Computed values

low-density amorphous InGaZnO₄ (4.75 g/cm³) with one O atom replaced by F, charge +1, as a fluoride ion, with F bonded to Ga at 1.95 Å, Ga at 1.95 Å, Zn at 2.27 Å
functional: r2SCAN
remark: a learned potential made the glass
ω_max of the defect (harmonic, host fixed): 407 cm^-1
AIM charge q(F) of that atom: -0.78 e

interstitial F in amorphous In-Ga-Zn oxide (In:Ga:Zn = 1:2:1), charge -1, as a fluoride ion, with F bonded to Ga at 1.90 Å, Ga at 2.10 Å
functional: r2SCAN
remark: a learned potential made the glass
ω_max of the defect (harmonic, host fixed): 429 cm^-1
AIM charge q(F) of that atom: -0.79 e

Cl_i in a-In-Zn-O (In:Zn = 1:2), charge -1, as a chloride ion, with Cl bonded to Zn at 2.26 Å, Zn at 2.63 Å, Zn at 2.83 Å, In at 2.87 Å
functional: r2SCAN
remark: a learned potential made the glass
ω_max of the defect (harmonic, host fixed): 253 cm^-1
AIM charge q(Cl) of that atom: -0.67 e

amorphous indium gallium zinc oxide (In:Ga:Zn = 1:3:2 in atomic ratio) with interstitial chlorine, charge -1, as a chloride ion, with Cl bonded to Zn at 2.52 Å, Ga at 2.59 Å, Ga at 2.64 Å, In at 2.93 Å
functional: r2SCAN
remark: a learned potential made the glass
ω_max of the defect (harmonic, host fixed): 233 cm^-1
AIM charge q(Cl) of that atom: -0.69 e

chlorine incorporated in place of oxygen in an amorphous oxide of In, Ga and Zn in the atomic ratio 1:1:2, charge +1, as a chloride ion, with Cl bonded to Zn at 2.37 Å, In at 2.55 Å, Zn at 2.61 Å, In at 2.63 Å
functional: r2SCAN
remark: a learned potential made the glass
ω_max of the defect (harmonic, host fixed): 293 cm^-1
AIM charge q(Cl) of that atom: -0.64 e

amorphous gallium zinc oxide (1:1 Ga:Zn) with one O replaced by N, charge -1, as a nitride ion, with N bonded to Ga at 1.86 Å, Zn at 1.90 Å, Zn at 1.92 Å, Zn at 2.03 Å
functional: r2SCAN
remark: a learned potential made the glass
ω_max of the defect (harmonic, host fixed): 688 cm^-1
AIM charge q(N) of that atom: -1.53 e

F on O's site in amorphous In-Ga oxide (In:Ga = 1:5), charge +1, as a fluoride ion, with F bonded to Ga at 1.98 Å, Ga at 2.08 Å
functional: r2SCAN
remark: a learned potential made the glass
ω_max of the defect (harmonic, host fixed): 402 cm^-1
AIM charge q(F) of that atom: -0.81 e

N on O's site in amorphous Ga-Zn oxide (Ga:Zn = 2:1), charge -1, as a nitride ion, with N bonded to Ga at 1.90 Å, Zn at 1.92 Å, Zn at 1.92 Å, Ga at 1.95 Å
functional: r2SCAN
remark: a learned potential made the glass
ω_max of the defect (harmonic, host fixed): 719 cm^-1
AIM charge q(N) of that atom: -1.59 e